Simulation summary

With rev-vdW-DF2, we obtain for the reaction Me-amd* → CH3CNCH3* + CH3N* on Al-terminated Ni2Al3(10-11) (Me-amd: N,N'-dimethylacetamidinate) a N-C bond length in the transition state (breaking bond) of 1.96 Å, an abs(ν_imag) at the TS, rigid slab of 298 cm-1, a transition-state net Bader charge of the adsorbate of -2.37 e and a zero-point vibrational energy correction to the forward reaction barrier of -0.11 eV.